{"formula": "ZrIr4Sn6 (001)", "sg": "I-42m", "case": "14.4-Å-thick slab", "xc": "r2SCAN meta-GGA", "electronic density of states near the Fermi level (within about 0.2 eV) [states/eV per atom]": 0.462}